According to SevenNet-0 (machine-learned potential), BaO6PPd (P312) has an E_f of -1.60 eV/atom.

According to DFT (PBEsol), Sc5RhAu4 intermetallic (P4/mmm) has an E_f of -0.85 eV/atom.

At the DFT (PBEsol) level, SrRh2Se6 (strontium rhodium selenide) (P-31m) shows a density of 6.200 g/cm3, an average nearest-neighbor distance ⟨dNN⟩ of 2.550 Å, a length of lattice vector a of 6.905 Å, a lattice parameter c of 4.976 Å and an average of the 2 shortest interatomic distances from the Se site of 2.493 Å.

According to B1WC, As3B4P (P-43m) has a calculated electronic band gap of 1.93 eV.

According to MACE-MPA-0 (machine-learned potential), Co3AgCu2 intermetallic (P3m1) has a G_VRH of 61.48 GPa, a Young's modulus (Voigt–Reuss–Hill average) of 161.3 GPa, a C11 of 263.5 GPa, a C12 of 119.5 GPa, a C13 of 70.86 GPa and a C33 of 245.3 GPa.

According to PET-OMAD-S (machine-learned potential), NaCu2LaP2 (P-3m1) has a C44 of 30.23 GPa, a νH of 0.198, a longitudinal wave speed cL in a polycrystal of 4.437 km/s, a speed of sound (shear waves, polycrystal) of 2.724 km/s and a Debye temperature from elastic wave velocities of 337.5 K.

At the DD-RSH-CAM level, ScWN3 (scandium tungsten nitride) (R3c) shows a calculated electronic band gap of 2.29 eV.

According to DFT (PBEsol), Sr2CaCoS6 (strontium calcium cobalt sulfide) (P21/c) (ferromagnetically ordered) has a V/N of 21.0 Å³/atom.

At the DFT (PBEsol) level, PbV2O6 (P-31m) shows a V/N of 12.5 Å³/atom.

According to DFT (PBEsol), ZrNbCu2Sn4 intermetallic (Cmm2) (Cmm2-ordered) has an E_f of -0.24 eV/atom.

According to DFT (PBEsol), Sc6AlN7 (I4/mmm) (at 4.5 GPa) has a calculated electronic band gap of 0.00 eV.

According to DD-PBE0, CS2 (Pbcn) has a calculated lowest direct bandgap of 5.636 eV.

According to DFT (r2SCAN), Ta6PdPt (Pm-3) (+1.6% uniaxial strain along [111]) has a V/N of 17.4 Å³/atom.

According to DFT (PBEsol), B2O6PtSr (R-3) ((0001) plane strained biaxially by -2.4%) has an electron effective mass m* of 2.41 m_e.

In experiments on Zn2NF (phase not stated), the band gap is 2.8 eV. According to r2SCANh, Zn2NF (zinc nitride fluoride) (I41/amd) has a calculated electronic band gap of 1.44 eV.

According to r2SCAN+SOC, NaRhS2 (sodium rhodium sulfide) (P-3m1) has an electron effective mass m* of 0.41 m_e.